First-principles data

At the HSE06 level, an interstitial H defect in the near-interface region of a SiO2/4H-SiC(11-20) stack (4.3 Å into the amorphous SiO2 from interface 1, bonded to 1 O at charge +1, bonded to 1 Si at charge -1) (remark: one site in one model; a metastable level; its rebonding leaves an atom further out short of a bond; the H stays a proton, with its electrons on the stack's own atoms; this method missed its lab check; includes rebonding) shows a mass-weighted atomic displacement on charge capture or emission, ΔQ (0/-1) of 11.1 amu^½ Å.

According to r²SCAN+rVV10//rev-vdW-DF2, the reaction Si3H8* → SiH3SiH2SiH2* + H* on Si-terminated IrSi(011) (axes b < a < c) precovered with 7.6 Si per nm² (1.57 nm² cell) (remark: the same calculation in rev-vdW-DF2 missed its lab check on clean surfaces' barriers; it binds differently on the clean surface; the clean surface's value is doubtful) has a change in apparent activation energy relative to the clean surface, both measured from the gas phase of 0.52 eV.

At the rev-vdW-DF2 level, the reaction Ti(N(CH3)2)3(Cp)* → Ti(N(CH3)2)3* + (Cp)* on Si-terminated C54-TiSi2(111) precovered with 17.6 Ti per nm² (1.82 nm² cell) (remark: this method missed its lab check on clean surfaces' barriers; the program warned about an electronic state; an adsorbed state may be short-lived) shows a barrier height from the adsorbed reactant to the transition state of 0.06 eV.

According to HSE06, a Li–Ga defect pair (Li_{i}–Ga_{Si}) in low quartz (silica) (charge -1, spin 1/2, about C1 symmetry, nucleus: Ga with 4 O at 1.85 to 2.11 Å, part of the defect and with the most spin) (remark: this charge is never the stable one) has an e²qQ/h for ⁶⁹Ga of 29.5 MHz, a η of 0.35, a Voronoi spin population of the atom of 0.477 electrons, a PAW-sphere s spin population of the atom of 0.208 electrons, a N_p↑ − N_p↓ in the atom's PAW sphere of 0.090 electrons and a d contribution to the site's PAW-sphere spin magnetisation of 0.010 electrons.

According to HSE06, a vacancy–Hf defect pair (Vac_{N}–Hf_{Al}) in w-aluminum nitride (charge 0, spin 1, about Cs symmetry, nucleus: Al with 4 N at 1.87 to 1.90 Å, 5.31 Å from the atom with the most spin, mean of 2 alike) has a ²⁷Al quadrupolar coupling constant of 1.92 MHz, a η of 0.36, a Voronoi spin population of the atom of 0.009 electrons, a PAW-sphere s spin population of the atom of 0.003 electrons, a N_p↑ − N_p↓ in the atom's PAW sphere of 0.004 electrons and a d contribution to the site's PAW-sphere spin magnetisation of 0.001 electrons.

According to LDA, Zr-site co-substituted BaZrO3 perovskite (1 Mg + 1 W, 8-f.u. cell) (lowest arrangement found, stress-free, space group C2/m, pseudocubic axes a ≤ b ≤ c, single domain at 0 K and fixed strain) (remark: the same calculation in r2SCAN+rVV10 missed its lab check) has a smallest principal value of the zero-frequency dielectric tensor of 45.1, an intermediate principal static dielectric constant of 69.4 and a maximum principal static relative permittivity of 79.3.

At the HSE06 level, a Ge–Be defect pair (Ge_{Si}–Be_{Si}) in 4H-silicon carbide (4H polytype, charge -1, spin 1/2, on the hexagonal site of Si and the hexagonal site of Si, about C1 symmetry, nucleus: C with 4 Si at 1.89 to 1.90 Å, 2.96 Å from the atom with the most spin) shows a smallest-magnitude principal value of the ¹³C hyperfine tensor of 4.35 MHz, an A(¹³C) principal value (second largest in magnitude) of 4.51 MHz, a largest-magnitude principal component of the carbon-13 HFC tensor of 27.3 MHz and a core-polarization correction to the ¹³C Fermi-contact hyperfine coupling of -8.44 MHz.

According to ωB97M-V//ωB97X-D3(BJ), the gas-phase abstraction Sc(Me-amd)Cp2 + H → Sc(CH3NC(CH2)NCH3)Cp2 + H2 (Me-amd: N,N'-dimethylacetamidinate) (remark: this method missed its lab check on transition metals' reaction enthalpies) has a 298 K reaction enthalpy of -26.4 kJ mol⁻¹, a ΔG of reaction at 100 °C and 1 bar of -29.4 kJ mol⁻¹, a ΔG of reaction at 200 °C and 1 bar of -30.8 kJ mol⁻¹, a ΔG of reaction at 300 °C and 1 bar of -32.5 kJ mol⁻¹ and a ΔG of reaction at 400 °C and 1 bar of -34.3 kJ mol⁻¹.

According to HSE06 on r²SCAN geometries, a Ga atom (bonded to 5 O; to 4 O without the defect; 3.76 Å from the defect) at interstitial H (charge -1; as a hydroxyl; nearest metals In at 2.3 Å, Zn at 2.3 Å, Zn at 2.6 Å, In at 2.7 Å and In at 2.8 Å) in a-In–Ga–Zn–O with cation ratio In:Ga:Zn = 3:1:1 (remark: such values missed their lab check; a learned potential made the glass; it may ionize in a larger cell; metals trap two of the electrons, and in HSE06 such forms are almost never as stable as charge +1) has a nuclear quadrupole coupling constant C_Q of ⁷¹Ga of -24.0 MHz.

At the r2SCAN level, an O atom (bonded to 1 Ga and 3 Zn; to 1 Ga and 2 Zn without the defect; 3.88 Å from the defect) at an O vacancy holding two H (charge +2; as one H on metal and a hydroxyl; the missing O was bonded to 1 Ga and 3 Zn; nearest metals Ga at 1.7 Å, Zn at 2.3 Å, Zn at 2.8 Å, Zn at 3.0 Å and Zn at 3.4 Å) in amorphous Ga-Zn oxide (Ga:Zn = 1:2) (remark: such values missed their lab check; a learned potential made the glass; the sign means little, as η is near 1) shows a ¹⁷O C_Q of -2.57 MHz and a quadrupole asymmetry parameter η of 0.94.

According to r²SCAN+rVV10, the reaction Si-OH + CH3OH → Si-OCH3 + H2O of one molecule with one Si-OH bond in amorphous Si36O75H6 cell representing SiO2 with one OH per six silicon atoms (at one 1.61 Å bond picked for a low transition state, with the attacked Si bonded to 4 O, and the leaving O to 1 H and 1 Si at an angle of 120° to the bond) (remark: the glass is a bond-switching model) has a calculated Γ-point band gap of the cell before the molecule is introduced of 6.12 eV, a calculated HOMO–LUMO gap of the reactant-complex cell at Γ of 5.22 eV, a calculated gamma-point energy gap of the simulation cell at the TS geometry of 5.95 eV and a calculated product-state energy gap of the cell at the Gamma point of 5.41 eV.

According to r2SCAN, an La atom dissolved interstitially in amorphous MgSiO3 (charge +3, mean over cells) (remark: a learned potential made the glass) has a La Bader charge, initial configuration of migration of 2.25 e, a net spin moment at the start of migration of 0.0 Bohr magnetons, a shortest interatomic distance to La in the initial state of migration of 2.34 Å and an elastic strain energy of the glass network at the start of migration of 4.04 eV.

At the ωB97M-V/SMD//B3LYP-D4 with no outer waters level, the aqueous redox couple [SbOF4(OH)]²⁻/[SbF4(OH)]²⁻, written as [SbOF4(OH)]²⁻ + 2 H⁺ + 2 e⁻ ⇌ [SbF4(OH)]²⁻ + H2O (remark: this method missed its lab check; the method's mean absolute error on like measurements is 0.49 V) shows a standard reduction potential E° versus the standard hydrogen electrode of 0.59 V.

According to G0W0@ωB97X-D3(BJ)//ωB97X-D3(BJ), gaseous AlFBr2 (name: dibromofluoroaluminium) has an IE of occupied level 1, numbered from the top with degenerate levels merged of 11.3 eV.

According to PBE0-D3(BJ)//ωB97X-D3(BJ), the gas-phase ligand exchange via proton transfer MoBr4 + CH3CH(CH3)OH → Mo(CH3CH(CH3)O)Br3 + HBr (remark: the same calculation in ωB97M-V missed its lab check on transition metals' reaction enthalpies) has a 298 K reaction enthalpy of 14.3 kJ mol⁻¹.

According to rev-vdW-DF2, the band of the Al-Mo stretch of Mo bonded to four Al, two Cl and O (mixed with the motion of the slab's own bonds; one mode per cell) at the reacting site after the step MoO2Cl2 → MoOCl2* + O* on clean (111) surface of aluminum (1.1 nm² cell) (remark: the product may have lower forms) has an average length of the stretching bonds of 2.624 Å.

According to r²SCAN on HSE06 geometries, an O–Mg defect pair (O_{C}–Mg_{C}) in diamond (carbon) (charge +2, spin 1, about C3v symmetry, nucleus: C with 4 C at 1.53 to 1.55 Å, 2.33 Å from the atom with the most spin, mean of 6 alike) has a Voronoi spin population of the atom of 0.037 electrons.

According to HSE06 (partly with r²SCAN force constants) + T-matrix and Boltzmann transport, a vacancy on O's site in rutile GeO2 [P42/mnm] (neutral, 1e20 defects/cm³, averaged over directions) (remark: the same calculation in r2SCAN missed its lab check; a lower structure may have been missed; this charge state may not be the stable one) has a 300 K lattice thermal conductivity with phonon MFPs boundary-limited to 20 nm of 13.0 W/m-K, a 300 K lattice thermal conductivity with phonon MFPs boundary-limited to 100 nm of 20.8 W/m-K and a 300 K lattice thermal conductivity with phonon MFPs boundary-limited to 1000 nm of 29.4 W/m-K.

At the harmonic transition-state theory on r²SCAN+rVV10//rev-vdW-DF2 level, the loss of one H atom from adsorbed CHNH2 to the Pt(111) surface, leaving CNH2* and H* (remark: the same calculation in rev-vdW-DF2 missed its lab check on barriers) shows a log10(k_f/s⁻¹) at 200 °C of 7.5, a log10(k_f/s⁻¹) at 300 °C of 8.7, a log10(k_f/s⁻¹) at 400 °C of 9.6 and a log10(k_rev/s⁻¹) at 300 °C, per site at unit coverages of 1.8.

According to r²SCAN+rVV10, CoCp2 adsorbed on bare Cu2O(111) (coverage 0.81 per nm², intact) (remark: partly dissociated, with a bond stretched by over 18%; a dense layer's value rather than a lone molecule's; the surface is metastable, as it has a lower form) has a closest bonding distance of adsorbate Co to surface Cu of 2.64 Å, a closest bonding distance of adsorbate C to surface Cu of 2.04 Å, a closest bonding distance of adsorbate Co to surface O of 1.93 Å, a largest change in Co-C bond length on adsorption of 1.907 Å, a largest-magnitude change in C-C bond length on adsorption (signed) of -0.067 Å and a largest change in C-H bond length on adsorption of 0.023 Å.

According to transition-state theory with Eckart tunneling on r²SCAN-D4//ωB97X-D3(BJ), the gas-phase protolysis Ta((CH3)3CN)(N(CH3)2)3 + CH3OH → Ta((CH3)3CN)(N(CH3)2)2(CH3O) + HN(CH3)2 (remark: the same calculation in ωB97M-V missed its lab check on rates; overstated, as the saddle lies below the reactants) has a log₁₀[k_∞(100 °C)/(cm³ molec⁻¹ s⁻¹)] of -11.1, a log₁₀[k_∞(200 °C)/(cm³ molec⁻¹ s⁻¹)] of -11.9, a log₁₀[k_∞(300 °C)/(cm³ molec⁻¹ s⁻¹)] of -12.4 and a log₁₀[k_∞(400 °C)/(cm³ molec⁻¹ s⁻¹)] of -12.7.

At the r2SCAN level, a Ge–Ge defect pair (Ge_{Zr}–Ge_{Zr}) in monoclinic zirconia (charge -2) shows a Bader charge of one O atom 1.3 Å from the defect center of -1.29 e, a Bader charge of one O atom 2.0 Å from the defect center of -1.31 e, a Bader charge of one O atom 2.3 Å from the defect center of -1.31 e, a Bader charge of one O atom 2.4 Å from the defect center of -1.31 e, a Bader charge of one Zr atom 2.8 Å from the defect center of 2.65 e and a Bader charge of one O atom 2.9 Å from the defect center of -1.33 e.

At the transition-state theory on ωB97M-V//r²SCAN+rVV10 level, the etch step (*Si)2(*SiH)GeF + HF(g) → (*Si)2GeF2 + *SiH2 (HF breaking the Ge-Si dimer bond) on Si0.5Ge0.5(100)-(2×1), with one H on each dimer atom (at a site where one Ge atom starts bonded to F at 1.76, Si at 2.40, Si at 2.41, Si at 2.45 Å, 1.22 nm² cell) (remark: r2SCAN+rVV10 missed its lab check on barriers; one random arrangement of the alloy) shows a base-10 logarithm of the forward rate constant in s⁻¹ at 25 °C, with the adsorbed state as the initial state of -16.7, a base-10 logarithm of the forward rate constant in s⁻¹ at 250 °C, with the adsorbed state as the initial state of -4.1 and a base-10 logarithm of the forward rate constant in s⁻¹ at 600 °C, with the adsorbed state as the initial state of 2.7.

According to r2SCAN, an Ir atom dissolved interstitially in amorphous Ta2O5 (charge +3, mean over cells' lowest sites) (remark: a learned potential made the glass) has a QTAIM charge of Ir of 1.48 e and a net spin magnetization of 0.0 Bohr magnetons.

According to r²SCAN+rVV10, the ligand transfer F* + HBr → Br* + HF, which hands Br to a top Ca atom (originally bonded to 7 F) on CaF2 (111) (1.52 nm² cell) (remark: this method missed its lab check on barriers; a barrierless path may exist; a higher saddle may lie on the way; a more strongly bound state lies off this path; the saddle covers only a later part of the step) has a maximum energy climb along the path through desorption, from any state to a later one of 0.42 eV.

According to HISS, H interstitial in amorphous InGaZnO4 (cooling rate 270 K/ps) (168-atom sample no. 5, Fermi level at the conduction band minimum, against ½H2) (remark: a learned potential made the glass; the activation energy is too high, to judge by measurements) has an E_f + E_m (lowest formation energy, long-range migration barrier), q = +1 of 0.32 eV.

According to HSE06, a Sb–S defect pair (Sb_{Si}–S_{Si}) in diamond cubic silicon [Fd-3m] (net spin 0 μB at charge +1 and 1 μB at charge 0) (remark: it has rearranged away from the named sites; depends on the cell's size; from an extrapolated curve; such barriers missed their lab check, and real ones can be far lower) has a height of the crossing point above the initial-state minimum in the configuration coordinate diagram, electron capture at q = +1 of 0.02 eV.

According to r²SCAN molecular dynamics, one impact of a neutral 25 eV Ar atom on initially bare TiN(100), after 5.6 exchanges per nm² of N for O (incident along the normal, aimed at a point 0.1 Å from the highest Ti atom, on a line that passes 0.10 Å from Ti 0.2 Å below the top and 1.94 Å from N at the top, slab at 0 K) (remark: one trajectory, not a mean) has a maximum depth d_max of Ar below the topmost host atom (negative above it) of -1.07 Å, a smallest projectile–N internuclear distance during the collision of 2.30 Å, a smallest projectile–O internuclear distance during the collision of 2.43 Å, a smallest projectile–Ti internuclear distance during the collision of 1.52 Å, a highest single-atom titanium recoil energy in the target of 13.98 eV and a highest single-atom nitrogen recoil energy in the target of 2.96 eV.

At the r²SCAN+rVV10 level, Cs/1H-MoTe2 monolayer with one upper-face Te monovacancy (one Cs atom, no substrate) (where it lands from above) (remark: this method missed its lab check) shows an atom height above the monolayer mid-plane of 3.79 Å.

At the PBEsol level, the band of the C-H stretch of CH3 bonded to Mo and Si (the higher in wavenumber of 2 such; 2 modes per cell) at the reacting site after the step SiMe3(NMe2) → SiMe3* + NMe2* on clean (110) surface of molybdenum (1.1 nm² cell) (remark: such values missed their lab check in r2SCAN+rVV10; the product may have lower forms) shows an intensity-weighted band centre (harmonic) of 2958 1/cm.

According to HSE06 on r²SCAN geometries, a Zn atom (bonded to 4 O; 2.79 Å from the defect) at interstitial H (charge -1; as H on metal; nearest metals In at 1.9 Å, In at 2.0 Å, Zn at 2.5 Å, Zn at 2.8 Å and In at 3.0 Å) in amorphous indium zinc oxide with an atomic In:Zn ratio of 2:1 (remark: such values missed their lab check; a learned potential made the glass; usually not the lowest form at this charge) has a ⁶⁷Zn NMR quadrupolar coupling parameter C_Q of -22.4 MHz.

According to r²SCAN-D4//ωB97X-D3(BJ), the gas-phase ligand-exchange reaction MoH(O)2Br + AlH3 → MoH2(O)2 + AlH2Br (remark: not checked against measurements) has a 298 K reaction enthalpy of -3.1 kJ mol⁻¹.